First-principles data

Calculations on cubic IrPt7 in Fm-3m, no. 225 with r2SCAN meta-GGA yield a bulk modulus of 285 GPa.
With r2SCAN meta-GGA, we obtain for orthorhombic Cu3TaSe2S2 in Cmm2, no. 35 a bulk modulus of 40 GPa.
Calculations on cubic Ta6GaSb in Pm-3, no. 200 with r2SCAN meta-GGA yield a bulk modulus of 195 GPa.
With r2SCAN meta-GGA, we obtain for triclinic NaSc3(H2PO3)6(HPO3)2 in P-1, no. 2 a bulk modulus of 30 GPa.